Simulation summary

HSE06 run on TaCo2Al (space group Fm-3m), (110) surface, 4.2 Å film finished: net magnetic moment μ = 0.50 μ_B/atom
r2SCAN run on GdTlS₂ (space group R3̄m, No. 166), neutral interstitial Cu atom (Cuᵢ), 28-atom cell (remark: doubtful) finished: total spin moment per cell = 49.78 μB, largest local spin magnetic moment μ_spin = 7.040 μB
MACE-MPA-0+D3(BJ) (machine-learned potential) run on Al₆As₅Sb (space group C222, No. 21), neutral Al vacancy (V(Al)) (next to 3 As and 1 Sb), 24-atom cell, from the pure elements finished: formation energy E_f = 2.54 eV
LDA run on Ga₃AlSb₄ (space group P4̄m2, No. 115), In atom occupying a Ga lattice site (In(Ga)) (site 1 of 2), 1 in 12 finished: calculated energy gap between occupied and unoccupied states = 0.129 eV